At the DD-RSH-CAM level, the point defect Cl$_{\mathrm{i}}$ in rhombohedral GeTe (remark: the guest may have taken a host atom's site) shows a r$_{min}$(Cl–Ge), charge state q = -1 of 2.30 Å.